With r2SCAN+rVV10//rev-vdW-DF2, we obtain for the surface reaction CHCOH_ads → CHCO_ads + H_ads on RuAl(110), Al/Ru termination (remark: the same calculation in rev-vdW-DF2 missed its lab check; the slab's lower magnetic state isn't used) an activation energy (E$_a$) relative to the adsorbed reactant state of 1.01 eV and an apparent activation barrier, referenced to the gas-phase reactant of -2.73 eV.

Calculations on the reaction CH3OH* → CH3* + OH* on Ru(0001) precovered with 11.8 F per nm² (1.02 nm² cell) with rev-vdW-DF2 (remark: this method missed its lab check on clean surfaces' barriers) yield an activation energy (E$_a$) relative to the adsorbed reactant state of 2.45 eV, an activation barrier for the back reaction starting from separately adsorbed products of 1.36 eV, an apparent activation barrier, referenced to the gas-phase reactant of 1.02 eV and a transition-state destabilisation relative to the clean surface, both energies referenced to the gas (positive = less stable) of 0.09 eV.

Calculations on the reaction CH3NH* → CH3* + NH* on Al-terminated NiAl(100) with optB88-vdW//rev-vdW-DF2 (remark: the same calculation in rev-vdW-DF2 missed its lab check) yield an activation energy (E$_a$) relative to the adsorbed reactant state of 2.10 eV.

With rev-vdW-DF2, we obtain for the surface reaction HCO_ads → CH_ads + O_ads on HfN(100), Hf/N termination (remark: this method missed its lab check) an activation energy (E$_a$) relative to the adsorbed reactant state of 1.30 eV.

With optB88-vdW//rev-vdW-DF2, we obtain for the reaction Ir(EtCp)(cod)* → Ir(cyclo[C(CH2CH2)CHCHCHCH])(cod)* + H* on Ir(100) (cod: 1,5-cyclooctadiene) (remark: the same calculation in rev-vdW-DF2 missed its lab check) an activation energy (E$_a$) relative to the adsorbed reactant state of 0.68 eV and an apparent activation barrier, referenced to the gas-phase reactant of -1.15 eV.

Calculations on the reaction Rh(Cp)* → Rh* + (Cp)* on Rh(100) with r2SCAN+rVV10//rev-vdW-DF2 (remark: the same calculation in rev-vdW-DF2 missed its lab check) yield an activation energy (E$_a$) relative to the adsorbed reactant state of 0.53 eV.

Calculations on formation of a CH$_3$C(CH$_2$)(CH$_3$)N ligand from surface-bound Mo((CH$_3$)$_3$CN)2(N(CH$_3$)$_2$)2 with loss of H*, giving Mo(CH$_3$C(CH$_2$)(CH$_3$)N)((CH$_3$)$_3$CN)(N(CH$_3$)$_2$)2* on Mo(321) with a 7.8 O/nm² precoverage (simulation cell of 1.67 nm² in the surface plane) with r2SCAN+rVV10//rev-vdW-DF2 (remark: the same calculation in rev-vdW-DF2 missed its lab check on clean surfaces' barriers; the layer rearranges into a higher form than its reference, and a lower one may exist; it may split as it lands) yield an activation energy (E$_a$) relative to the adsorbed reactant state of 0.83 eV.

Calculations on the surface reaction TiI₄* → TiI₃* + I* on silicon-terminated C54-TiSi₂(111) precovered with 5.9 iodine atoms/nm² (periodic surface cell of 1.36 square nanometres) with rev-vdW-DF2 (remark: this method missed its lab check on clean surfaces' barriers; the layer has a lower arrangement that the search missed; the surface itself rearranges; only an estimate, as no saddle converged) yield an activation energy (E$_a$) relative to the adsorbed reactant state of 2.42 eV and an apparent activation barrier, referenced to the gas-phase reactant of 1.81 eV.

Calculations on the reaction SiH3N(CH3)2* → N(CH3)2* + SiH3* on Si-terminated CoSi2(111) precovered with 3.4 acac per nm² (1.49 nm² cell, acac: acetylacetonate) with r2SCAN+rVV10//rev-vdW-DF2 (remark: the same calculation in rev-vdW-DF2 missed its lab check on clean surfaces' barriers; the surface itself rearranges; the layer rearranges into a lower form than its reference; an adsorbed state may be short-lived; it may split as it lands; the layer has a lower arrangement that the search missed; counts from the reactant's rearranged layer; the top may be too high, as its layer is in a higher form than the reactant's) yield an activation energy (E$_a$) relative to the adsorbed reactant state of 1.60 eV.

Calculations on CH₂CCN* → CH₂CC* + N*, Al/Cu-terminated θ-CuAl₂(101) with optB88-vdW//rev-vdW-DF2 (remark: the same calculation in rev-vdW-DF2 missed its lab check) yield an activation energy (E$_a$) relative to the adsorbed reactant state of 0.68 eV.

Calculations on the reaction HiPr-amd* → iPr-amd* + H* on Ni/Si-terminated NiSi(010) (axes b < a < c) (HiPr-amd: N,N'-diisopropylacetamidine, iPr-amd: N,N'-diisopropylacetamidinate) with optB88-vdW//rev-vdW-DF2 (remark: the same calculation in rev-vdW-DF2 missed its lab check) yield an activation energy (E$_a$) relative to the adsorbed reactant state of 1.11 eV and an apparent activation barrier, referenced to the gas-phase reactant of -1.31 eV.

Calculations on the reaction H$_2$* → 2 H* on H-precovered (11.7 nm⁻²), Al/Ir-terminated IrAl(110) (simulation cell of 1.02 nm² in the surface plane) with r2SCAN+rVV10//rev-vdW-DF2 (remark: the same calculation in rev-vdW-DF2 missed its lab check on clean surfaces' barriers) yield an activation energy (E$_a$) relative to the adsorbed reactant state of 0.93 eV, an activation barrier for the back reaction starting from separately adsorbed products of 2.26 eV and an apparent activation barrier, referenced to the gas-phase reactant of 0.87 eV.